Computed values

Within r²SCAN, θ-CuAl2 (101)[010] STGB containing Co substituted for Cu (4.34 solute atoms/nm²) (remark: a lower structure of the clean boundary exists) is found to have a d_min(Co-Al) of 2.31 Å, a d_min(Co-Cu) of 2.41 Å, a Bader charge qB of the Co impurity of -3.39 e and a dilation normal to the GB plane relative to the clean GB of -0.02 Å.
Within r²SCAN, substitutional Co on the Al site at the Σ5(310)[001] symmetric tilt grain boundary of CsCl-type RuAl (1.18 solute atoms/nm²) is found to have a d_min(Co-Al) of 2.44 Å, a d_min(Co-Ru) of 2.52 Å, a Bader charge qB of the Co impurity of -0.03 e, a dilation normal to the GB plane relative to the clean GB of -0.03 Å and a magnetic moment of the Co solute of 2.03 Bohr magnetons.